Simulation summary

According to HSE06, Cd2Mg3S2Te3 (R3m) (+1% biaxial strain in the (0001) plane) has a computed minimum direct energy gap of 1.531 eV, an energy difference ΔE with respect to the unstrained lattice of 1.431 meV per atom and a mean in-plane normal stress in the tension-positive convention of 0.756 GPa.

At the HSE06 level, SrAlB2O6 (R-3) shows a cell volume per atom of 11 Å3/atom.

According to r2SCAN, BaIrSiO6 (P312) (-1% uniaxial strain along [11-20]) (remark: without LO-TO splitting) has a highest-frequency Γ mode without LO–TO splitting of 752 cm^-1.

At the r2SCAN+rVV10 level, Ba4PbTeSe4 (I4/m) shows an enthalpy of formation of -2.0 eV per atom.

At the SevenNet-l3i5 (machine-learned potential) level, K2HfTeO6 (Fm-3m) shows a cell volume per atom of 13 Å3/atom.

According to PBEsol, KRb3Br2Cl2F4 (Amm2) has an enthalpy of formation of -1.9 eV per atom.

At the r2SCAN level, BaAgBiTe3 (P21/m) (remark: doubtful) shows a reciprocal of the direction-averaged inverse hole effective mass of 0.679 m_e.

According to r2SCAN, CaPbSe2 (P4/mmm) (remark: without LO-TO splitting) has a highest-frequency Γ mode without LO–TO splitting of 160 cm^-1.